At the r2SCAN on HSE06 geometries level, the complex formed by a La-on-Zr substitution and a Ta-on-Hf substitution in ordered Hf0.5Zr0.5O2 (space group Pc) (polar orthorhombic phase, Hf and Zr in alternate (001) planes, charge +1, spin 1/2, about C1 symmetry, nucleus: Ta with 7 O at 1.93 to 2.24 Å, part of the defect, 5.12 Å from the atom with the most spin) (remark: transition-metal guests' couplings missed their lab check; a lower, rearranged state exists; the isotropic part lacks core polarization; in a test radical the isotropic part was over 25% off the all-electron value) shows an axial ¹⁸¹Ta hyperfine coupling b (A∥ = a + 2b) of 0.16 MHz.
At the r2SCAN on HSE06 geometries level, the complex formed by an Al-on-Zr substitution and a Ta-on-Zr substitution in monoclinic ZrO2 (space group P2_1/c) (charge -1, spin 1/2, about C1 symmetry, nucleus: Ta with 7 O at 2.02 to 2.23 Å, part of the defect and with the most spin) (remark: transition-metal guests' couplings missed their lab check; the orbital term is left out, and may be large; the isotropic part lacks core polarization; in a test radical the isotropic part was over 25% off the all-electron value) shows an axial ¹⁸¹Ta hyperfine coupling b (A∥ = a + 2b) of 57.8 MHz.